Computed values

ordered PbSe0.8Te0.2 [R-3m] (+2% equibiaxial strain in (0001)) was studied in GFN1-xTB (tight binding), where its lowest zone-center optical phonon frequency (negative if imaginary) equals -75.24 cm^-1.